Compound, Symmetry, Functional, Result
tetragonal TaZnAl₂, "I4/mmm, #139", hybrid DFT (HSE06), theoretical electronic band gap 0.00 eV
BaRaPd2O6, P3m1, PET-MAD-S 1.6 (machine-learned potential), cell volume per atom 15.1 Å³/atom
hexagonal Ba₄CuAu₃, "P6̄m2, #187", DFT (r2SCAN), theoretical electronic band gap 0.00 eV
Sr2IrPtN2, Pmmm, MACE-MPA-0 (machine-learned potential), B_0 83 GPa